Pb7Se4Te3 (Immm), neutral Te interstitial, 28-atom cell, from the pure elements / r2SCAN (remark: doubtful: the cell, or its vacuum, may be too small for this result) / ΔEf 2.12 eV
ordered Cd0.25Zn0.75S0.5Te0.5 (Pm, No. 6), neutral Te_Zn center (site 3 of 3), 32-atom host supercell, chemical potentials taken from the elemental phases / HSE06 / ΔEf 3.36 eV
BiIn3Te6, neutral v_Te center (site 4 of 6) in a sheet, 40-atom host supercell, chemical potentials taken from the elemental phases / PBEsol / ΔEf 0.87 eV
Hf3Ta2NbN6 (P3m1), neutral Hf vacancy (site 2 of 3), 48-atom cell, from the pure elements / r2SCAN (remark: doubtful) / ΔEf 2.30 eV